Computed values

4H-SiC (space group P63mc), Mg on Si's site next to Ti on Si's site, 4H polytype, charge 0, spin 1, on the quasi-cubic site of Si and the quasi-cubic site of Si, about C1 symmetry, nucleus: Si with 4 C at 1.86 to 1.88 Å, 1.86 Å from the atom with the most spin / hybrid DFT (HSE06) (remark: the ground state is unsure; the isotropic part lacks core polarization) / ²⁹Si isotropic hyperfine coupling constant 13.5 MHz / anisotropic ²⁹Si hyperfine constant b (A∥ = a + 2b) -0.33 MHz
diamond cubic silicon, Zn–S defect pair (Zn<sub>Si</sub>–S<sub>Si</sub>), charge +1, spin 1/2, about Cs symmetry, nucleus: Si with 3 Si at 2.33 to 2.35 Å and 1 Zn at 2.34 Å, 3.97 Å from the atom with the most spin / hybrid DFT (HSE06) (remark: probably depends on the cell's size; rough, as it's sensitive to the k-mesh; the isotropic part lacks core polarization) / ²⁹Si isotropic hyperfine coupling constant 11.4 MHz / anisotropic ²⁹Si hyperfine constant b (A∥ = a + 2b) -1.25 MHz